Computed values

monoclinic hafnium(IV) oxide in P21/c, copper replacing hafnium, charge -1, spin 1, about C1 symmetry, nucleus: O with 1 Cu at 1.95 Å and 2 Hf at 2.05 to 2.06 Å, 1.95 Å from the atom with the most spin; PBEsol on HSE06 geometries (remark: the ground state is unsure); ¹⁷O Fermi contact term: -22.9 MHz; b(¹⁷O) in A∥ = a + 2b: -21.0 MHz; ¹⁷O NQCC: -4.95 MHz; ∫(ρ↑ − ρ↓) dV over the atom's Voronoi cell: 0.263 electrons
an isolated pair of neutral Be and Mg atoms, lowest electronic state found, relative to the separate atoms; scalar-relativistic r2SCAN (remark: not checked against measurements); interatomic potential at 0.6 Å: 101.5 eV; interatomic potential at 0.7 Å: 62.32 eV; interatomic potential at 0.8 Å: 40.48 eV; interatomic potential at 0.9 Å: 27.84 eV; interatomic potential at 1 Å: 20.16 eV; interatomic potential at 1.1 Å: 15.17 eV
chlorine substituting for oxygen in amorphous InGaZnO4 with a low density of 5.53 g/cm³, mean across sites; HSE06 (relaxed in HSE06) (remark: a learned potential made the glass; not checked against measurements; the sites that gave a value needn't be typical); O vacancy filling energy relative to ½Cl2 (q = 0 empty, q = +1 filled, EF at the CBM, negative if exothermic): -1.58 eV; O vacancy filling energy relative to ½Cl2 (q = +2 empty, q = +1 filled, EF at the CBM, negative if exothermic): -1.88 eV
a-In–Ga–Zn–O with cation ratio In:Ga:Zn = 5:1:6, Zn atom (bonded to 4 O; 2.78 Å from the defect) at an O vacancy holding one H (charge -1; as H on metal; the missing O was bonded to 2 In and 2 Zn; nearest metals In at 1.6 Å, In at 1.9 Å, In at 2.5 Å, Zn at 2.5 Å and Zn at 2.8 Å); HSE06 on r2SCAN geometries (remark: such values missed their lab check; a learned potential made the glass; it may ionize in a larger cell; metals trap two of the electrons, and in HSE06 such forms are almost never as stable as charge +1; includes a lasting rearrangement of the glass); ⁶⁷Zn quadrupole coupling constant (C_Q): 29.3 MHz
CH2CHOH_ads on cobalt (0001); r2SCAN+rVV10//rev-vdW-DF2 (remark: the same calculation in rev-vdW-DF2 missed its lab check on binding energies); harmonic-oscillator adsorption free energy at 10 Pa, 200 °C: 0.04 eV; harmonic-oscillator adsorption free energy at 10 Pa, 300 °C: 0.31 eV; harmonic-oscillator adsorption free energy at 10 Pa, 400 °C: 0.58 eV
α-quartz SiO2 in P3221, Ge on Si's site next to interstitial F, charge 0, spin 1/2, about C1 symmetry, nucleus: O with 1 Si at 1.67 Å and 1 Ge at 1.97 Å, with the most spin; HSE06 hybrid DFT (remark: HSE06, which gave the structure, may spread the hole too far); p-orbital spin population in the atom's PAW sphere: 0.609 electrons
ZrO2 (polar orthorhombic, Pca2_1) co-doped with La on 6.25% and Al on 6.25% of cation sites, with charge-compensating vacancies on 3.12% of the O sublattice, zero external stress, random alloy modelled by one Zr28La2Al2O62 SQS; r2SCAN+rVV10 (remark: the polar phase is strongly distorted); O effective coordination number: 3.1; mean O bond length: 2.117 Å
glassy In2O3, In atom (neighbours O at 2.09, 2.13, 2.21, 2.22 and 2.40 Å; H at 2.00 Å; nearest metal In at 3.35 Å; 2.0 Å from the defect) at interstitial H (charge -1; as H on metal; nearest metals In at 2.0 Å, In at 2.0 Å, In at 2.6 Å, In at 2.8 Å and In at 3.4 Å); LAK ΔSCF on r2SCAN geometries (remark: not checked against measurements; a learned potential made the glass; usually not the lowest form at this charge; without the cell's charged background, about 0.2 eV higher per unit of positive charge); In 3d binding energy relative to the average for indium in the defect-free film: -0.32 eV
phosphosilicate glass (P/Si molar ratio 0.125, simulated as Si32P4O74), reaction Si-O + HCl → Si-Cl + H-O of one molecule with one Si-O bond, attack on Si bonded to 4 O, cleaving one typical 1.62 Å bond to O that bridges 2 Si at 141°; r2SCAN+rVV10 (remark: the glass is a bond-switching model; other bonds change too); zero-point vibrational energy correction to the reaction energy (isolated molecule and bare glass as reactants): 0.11 eV
gaseous Ni(CH3C(O)CHC(CH2)O)(acac), acac: acetylacetonate; r2SCAN-D4//ωB97X-D3(BJ) (remark: a ground state's spin is unsure); energy of the doublet relative to the quartet: -15.8 kJ/mol
(2×2) phase of fcc-site O on Ir(111) at 1/4 ML coverage, C atom (bonded to 3 H and N; C-N 1.45 Å; one of 2 alike) of intact adsorbed Ta(NMe2)5, adsorbed at a surface density of 0.98 × 10¹⁴ per cm²; PBEsol ΔSCF on r2SCAN+rVV10 geometries (remark: its lab check passed, but had no case like this; at best metastable, as a reacted form is lower); BE(C 1s) relative to the Fermi edge with single-line experimental calibration: 284.79 eV
α-aluminum(III) oxide in R-3c, pair made of nitrogen replacing oxygen and nitrogen replacing oxygen, charge -1, spin 1/2, about C1 symmetry, nucleus: N with 4 Al at 1.84 to 1.99 Å, part of the defect, 2.61 Å from the atom with the most spin; DD-PBE0 on HSE06 geometries; a_iso(¹⁴N): 19.7 MHz; ¹⁴N anisotropic hyperfine constant b (A∥ = a + 2b): 12.3 MHz; ¹⁴N nuclear quadrupole coupling constant: 2.12 MHz; ∫(ρ↑ − ρ↓) dV over the atom's Voronoi cell: 0.234 electrons
Si(001)-(2×1):H surface, band of the Ge-H stretch of GeH2 bonded to two Si (the lower in wavenumber of 2 such; one mode per cell) at the reacting site before the step H* + H* → H2(g) (with both atoms from the first of two neighbouring top atoms that aren't dimerised (SiH-H and GeH-H); each site atom also has an outer H), A_cell = 2.4 nm²; rev-vdW-DF2; mean bond distance of the stretching bonds: 1.552 Å
substoichiometric polar Pca2_1 HfO2 with uncompensated oxygen vacancies occupying 1.56% of the O sublattice, (111) film at +2% biaxial strain, Hf32O63 cell, uniform polarization reversal with the polar and spacer layers swapping roles; DFT-LDA (remark: not checked against measurements); energy difference between the reversed and initial states at fixed dopant positions: 7.8 meV per formula unit; spontaneous polarisation along c, taken as half the switched charge: 52.8 μC/cm²
gas-phase reaction cyclo[CH2CH2CH2CH2CH2] → cyclo[CH2CH2CH2CHCH] + H2; optB88-vdW//PBE0-D3(BJ) (remark: the same calculation in ωB97M-V missed its lab check on main-group barriers); single-step activation enthalpy at 298 K: 445.0 kJ mol⁻¹
monoclinic ordered In0.125Al0.875N in Cm, gold replacing aluminum, ordered alloy, Wyckoff position 4b, coordinated by 4 N at an average distance of 1.90 Å; r2SCAN meta-GGA (remark: the spin is unsure); number of unpaired electrons in the +2 charge state: 2; number of unpaired electrons in the -1 charge state: 1; number of unpaired electrons in the -2 charge state: 0.0; local magnetic moment on the Au atom in charge state +2, within its PAW sphere: 0.46 μ_B; local magnetic moment on the Au atom in charge state -1, within its PAW sphere: 0.30 μ_B